First-principles data

BaMo6S8 (R-3), -1.6% biaxial strain in the (0001) plane by PET-OMat-S (machine-learned potential) -> E$_{strain}$ 2.784 meV per atom, ⟨σ$_∥$⟩ (tension positive) -1.511 GPa
tetragonal PbTiO3 (P4mm), +1.6% uniaxial strain along [001] by DFT (PBE) -> E$_{strain}$ 0.122 meV per atom, stress along the uniaxial loading direction (positive for tension) 0.468 GPa
insoluble anhydrite (CaSO$_4$), (010) in-plane biaxial strain of -4.5%, no out-of-plane cell relaxation by DFT (PBEsol) -> average distance from each atom to its closest neighbor 1.599 Å, distance from sulfur to the closest atom in its first coordination shell 1.474 Å, distance from sulfur to the furthest atom in its first coordination sphere 1.476 Å
Hf$_2$IrAgSn$_2$ (R3m), +1.6% [1-100] uniaxial strain, lateral dimensions fixed by PET-OMat-S+D3(BJ) (machine-learned potential) -> E$_{strain}$ 3.363 meV per atom, stress along the uniaxial loading direction (positive for tension) 3.073 GPa